DFT results

Q: What does r2SCAN+rVV10 with HSE06 band edges give for 1L-PbBi2Te4/1L-GaS?
A: The CBO (PbBi2Te4 − GaS) is -1.44 eV.

Task: estimate the r2SCAN+rVV10 with HSE06 band edges result for SnO on HfSSe.
Answer: CBO (SnO − HfSSe) 2.52 eV

Task: estimate the r2SCAN+rVV10 with HSE06 band edges result for InOCl on ZrSe3.
Answer: CBO (InOCl − ZrSe3) 0.0901 eV

Q: What does r2SCAN+rVV10 with HSE06 band edges give for 1L-PtO2/1L-SnSe2?
A: The CBO (PtO2 − SnSe2) is 0.404 eV.